[LAK on r2SCAN geometries] amorphous InGaZnO4, O atom (neighbours Ga at 1.95 Å (which has 4 O), In at 2.12 Å (4 O), In at 2.18 Å (5 O), In at 2.41 Å (4 O); 2.93 Å from the defect) at an O vacancy (charge +1; the missing O was bonded to 2 In and 1 Ga; nearest metals In at 2.1 Å, In at 2.2 Å, Ga at 3.0 Å, In at 3.2 Å and Ga at 3.5 Å) (remark: not checked against measurements; a learned potential made the glass; it may ionize in a larger cell; this form is never the stable one in HSE06): isotropic ¹⁷O hyperfine coupling = -142 MHz, principal ¹⁷O hyperfine value (smallest in size) = -128 MHz, principal ¹⁷O hyperfine value (middle in size) = -129 MHz, principal ¹⁷O hyperfine value (largest in size) = -168 MHz
[r²SCAN] amorphous Ga-Zn oxide (Ga:Zn = 1:2), O atom (neighbours Ga at 1.85 Å (which has 3 O), Ga at 1.86 Å (4 O), Ga at 1.94 Å (4 O); 1.86 Å from the defect) at an O vacancy (charge +1; the missing O was bonded to 3 Ga; nearest metals Ga at 1.6 Å, Ga at 1.9 Å, Ga at 2.4 Å, Zn at 3.5 Å and Zn at 3.7 Å) (remark: not checked against measurements; a learned potential made the glass; this form is never the stable one in HSE06): isotropic ¹⁷O hyperfine coupling = -74.0 MHz, principal ¹⁷O hyperfine value (smallest in size) = -60.0 MHz, principal ¹⁷O hyperfine value (middle in size) = -61.0 MHz, principal ¹⁷O hyperfine value (largest in size) = -100 MHz
[HSE06 on r2SCAN geometries] amorphous Ga-Zn oxide (Ga:Zn = 5:1), O atom (neighbours Ga at 1.96 Å (which has 4 O), Ga at 1.96 Å (5 O), Ga at 2.01 Å (5 O), Ga at 2.12 Å (4 O); 2.38 Å from the defect) at an O vacancy (charge +1; the missing O was bonded to 2 Ga and 1 Zn; nearest metals Ga at 1.6 Å, Ga at 1.7 Å, Zn at 2.2 Å, Ga at 2.9 Å and Ga at 3.2 Å) (remark: not checked against measurements; a learned potential made the glass; this form is never the stable one in HSE06): isotropic ¹⁷O hyperfine coupling = -158 MHz, principal ¹⁷O hyperfine value (smallest in size) = -135 MHz, principal ¹⁷O hyperfine value (middle in size) = -136 MHz, principal ¹⁷O hyperfine value (largest in size) = -202 MHz
[r²SCAN] amorphous In-Zn oxide (In:Zn = 1:3), O atom (neighbours In at 2.06 Å (which has 6 O), In at 2.07 Å (4 O), In at 2.25 Å (6 O); 2.73 Å from the defect) at an O vacancy (charge +1; the missing O was bonded to 1 In and 3 Zn; nearest metals In at 1.9 Å, Zn at 2.2 Å, Zn at 2.5 Å, Zn at 2.5 Å and In at 3.3 Å) (remark: not checked against measurements; a learned potential made the glass; it may ionize in a larger cell; this form is never the stable one in HSE06): isotropic ¹⁷O hyperfine coupling = -64.7 MHz, principal ¹⁷O hyperfine value (smallest in size) = -56.7 MHz, principal ¹⁷O hyperfine value (middle in size) = -56.9 MHz, principal ¹⁷O hyperfine value (largest in size) = -80.6 MHz
[r²SCAN] a-InGaZnO (In:Ga:Zn = 3:1:1), O atom (neighbours Ga at 1.88 Å (which has 4 O), In at 2.15 Å (3 O), In at 2.24 Å (5 O), In at 2.52 Å (6 O); 3.09 Å from the defect) at an O vacancy (charge +1; the missing O was bonded to 2 In and 1 Zn; nearest metals In at 1.5 Å, In at 2.5 Å, Zn at 2.7 Å, Ga at 3.2 Å and In at 3.5 Å) (remark: not checked against measurements; a learned potential made the glass; this form is never the stable one in HSE06): isotropic ¹⁷O hyperfine coupling = -47.5 MHz, principal ¹⁷O hyperfine value (smallest in size) = -36.3 MHz, principal ¹⁷O hyperfine value (middle in size) = -36.4 MHz, principal ¹⁷O hyperfine value (largest in size) = -69.6 MHz
[LAK on r2SCAN geometries] a-InGaZnO (In:Ga:Zn = 5:1:6), O atom (neighbours Zn at 1.92 Å (which has 4 O), In at 2.05 Å (6 O), Zn at 2.11 Å (4 O), In at 2.22 Å (6 O); 2.54 Å from the defect) at interstitial H (charge 0; as H on metal; nearest metals Zn at 1.7 Å, In at 2.3 Å, In at 2.5 Å, In at 3.1 Å and Zn at 3.2 Å) (remark: a learned potential made the glass; the structure isn't a minimum in HSE06; this form is never the stable one in HSE06): isotropic ¹⁷O hyperfine coupling = -24.0 MHz, principal ¹⁷O hyperfine value (smallest in size) = -7.5 MHz, principal ¹⁷O hyperfine value (middle in size) = -7.8 MHz, principal ¹⁷O hyperfine value (largest in size) = -56.7 MHz
[HSE06 on r2SCAN geometries] amorphous GaZnO_x (Ga/Zn = 2/1), O atom (neighbours Ga at 1.88 Å (which has 4 O), Ga at 1.89 Å (3 O), Ga at 1.92 Å (4 O); 3.13 Å from the defect) at an O vacancy (charge +1; the missing O was bonded to 3 Ga; nearest metals Ga at 1.8 Å, Ga at 1.8 Å, Ga at 2.6 Å, Ga at 3.5 Å and Ga at 3.5 Å) (remark: not checked against measurements; a learned potential made the glass; this form is never the stable one in HSE06): isotropic ¹⁷O hyperfine coupling = -57.1 MHz, principal ¹⁷O hyperfine value (smallest in size) = -45.2 MHz, principal ¹⁷O hyperfine value (middle in size) = -45.8 MHz, principal ¹⁷O hyperfine value (largest in size) = -80.3 MHz
[HSE06 on r2SCAN geometries] amorphous InGaO_x (In/Ga = 1/5), O atom (neighbours Ga at 1.91 Å (which has 4 O), Ga at 1.92 Å (4 O), In at 2.12 Å (5 O); 1.93 Å from the defect) at an O vacancy (charge +1; the missing O was bonded to 1 In and 2 Ga; nearest metals Ga at 1.6 Å, Ga at 1.7 Å, In at 2.6 Å, Ga at 3.3 Å and In at 3.7 Å) (remark: not checked against measurements; a learned potential made the glass; this form is never the stable one in HSE06): isotropic ¹⁷O hyperfine coupling = -81.5 MHz, principal ¹⁷O hyperfine value (smallest in size) = -72.4 MHz, principal ¹⁷O hyperfine value (middle in size) = -72.6 MHz, principal ¹⁷O hyperfine value (largest in size) = -99.4 MHz